First-principles data

The reaction Ru(cymene)(chd) → C16H21Ru* + H* (by C-H scission; Ru(cymene)(chd) = (1,3-cyclohexadiene)(p-cymene)ruthenium) on clean Ru(0001) (1.01 nm² cell) was studied in r2SCAN+rVV10 (remark: crowded by its periodic images), where its Bader charge of the reacting C atom at the transition state equals -0.22 e and its Bader charge of the reacting H atom at the transition state equals 0.00 e.